B₂PN (space group P4̄m2), neutral vacant P site, 32 atoms per supercell by r²SCAN => mean radial shift ⟨Δr⟩ of the defect's first neighbours (negative if inward) -0.259 Å, maximum atomic displacement in the host lattice 0.427 Å
Sn2Si2Ge3C (space group Cm), (010) surface, 5.8 Å film by r²SCAN (remark: doubtful) => density of states within about 0.2 eV of the Fermi energy 0.268 states/eV per atom